Computed values

Within Stillinger-Weber (force field), ordered HgTe0.75Se0.25 (space group P-43m) is found to have a GH of 15.23 GPa, an isotropic Young's modulus in the Voigt–Reuss–Hill (VRH) scheme of 41.01 GPa, a maximum phonon frequency at Γ (simulation cell) of 198.0 cm-1, an alloy formation enthalpy from the F-43m parent compounds HgTe and HgSe of 5.745 meV per atom, a Voigt-Reuss-Hill Poisson ratio ν_VRH of 0.346 and a polycrystalline longitudinal sound velocity of 2.820 km s⁻¹. Within Stillinger-Weber (force field), Hg2ZnS3 (mercury zinc sulfide) (space group P3m1) is found to have a GH of 27.36 GPa, an isotropic Young's modulus in the Voigt–Reuss–Hill (VRH) scheme of 73.85 GPa, an elastic modulus C11 of 123.1 GPa, an elastic modulus C12 of 62.09 GPa, an elastic modulus C13 of 60.02 GPa and an elastic modulus C33 of 126.0 GPa. rock-salt rubidium fluoride (space group Fm-3m) was studied in PBEsol, where its GH equals 14.67 GPa, its isotropic Young's modulus in the Voigt–Reuss–Hill (VRH) scheme equals 37.78 GPa, its elastic modulus C11 equals 61.57 GPa, its elastic modulus C12 equals 13.66 GPa and its elastic modulus C44 equals 10.45 GPa. As measured, it has a shear modulus of 12.84 GPa (rock salt, 295 K, Hill average of single-crystal constants, ultrasonic pulse), a Young's modulus of 33.35 GPa (NaCl structure, polycrystal, 298 K, Voigt-Reuss-Hill average of single-crystal constants, from single-crystal elastic constants), a C11 of 57 GPa (rock salt, single crystal), a C12 of 14 GPa (295 K) and a C44 of 9.1 GPa (rock salt, single crystal). strontium digermanide (space group P-3m1) was studied in PET-OMAD-S (machine-learned potential), where its GH equals 26.14 GPa, its isotropic Young's modulus in the Voigt–Reuss–Hill (VRH) scheme equals 66.20 GPa, its elastic modulus C11 equals 88.71 GPa, its elastic modulus C12 equals 29.50 GPa, its elastic modulus C13 equals 34.44 GPa and its elastic modulus C33 equals 57.67 GPa.